{"formula": "ZrAuGa", "sg": "F-43m", "xc": "PBEsol", "G_VRH [GPa]": 52.65, "polycrystalline Young's modulus (Hill) [GPa]": 139.2, "elastic constant C11 [GPa]": 180.2, "elastic constant C12 [GPa]": 105.6, "elastic constant C44 [GPa]": 66.32}